Calculated properties

PBEsol+DMFT run on Fe3PtPd2 (space group Cmmm) finished: largest lasting moment of a d shell in the paramagnet = 2.674 μB, largest instantaneous moment of a d shell = 2.858 μB